| formula | symmetry | functional | result |
|---|---|---|---|
| Nb2FeNiSn2 | I-42d | r2SCAN | compression modulus 164 GPa |
| K2TlCuCl6 | I4/m | r2SCAN+rVV10 | ΔHf -1.47 eV atom⁻¹ |
| ScCuSi | P63mc | r2SCAN | mean Bader charge on scandium atoms 1.57 e; mean Bader charge on copper atoms -0.63 e; mean Bader charge on silicon atoms -0.94 e |
| ordered Ba0.5Sr0.5ZrO3 | Cmmm | r2SCAN shifted to the HSE06 gap | refractive index at 589 nm for light polarized along a 2.05; refractive index at 589 nm for light polarized along b 2.04; refractive index at 589 nm for light polarized along c 2.05 |
| Sr3Pt3In | C2/m | r2SCAN | average Bader volume per Sr atom 20.1 Å³; average Bader volume per Pt atom 33.6 Å³; average Bader volume per In atom 22.0 Å³ |
| PbMn(SO4)2 | P43212 | r2SCAN+U | effective mass of electrons in the (001) plane 3.1 m0; electron effective mass me* along the c direction 6.8 m0 |
| SbP3Se9 | Cc | r2SCAN+rVV10 | effective mass mn* for electrons 5° away from the a axis 0.85 m0; b-axis electron effective mass 1.3 m0; electron effective mass along a direction 5° from the reciprocal axis c* 2.3 m0 |
| RbSrI2Br | P4/mmm | HSE06 | theoretical band gap 4.45 eV |
| Ca2MnIr4Ga3 | P-4m2 | r2SCAN | ΔHf -0.60 eV atom⁻¹ |
| Sr2Ag15Zn2 | R-3m | r2SCAN | R(450 nm) 81 %; R(550 nm) 84 %; R(633 nm) 86 %; R(650 nm) 86 % |
| Cs3NaBe2H8 | P-3m1 | r2SCAN | 5p-projected electron count per Cs site in the occupied bands 5.9; band center ε_5p − E_VBM of occupied Cs states -7.05 eV; 1s-projected electron count per H site in the occupied bands 1.2; band center ε_1s − E_VBM of occupied H states -1.01 eV |
| Rb2GdF5 | Pnma | r2SCAN | local magnetic moment on Gd 6.84 μ_B |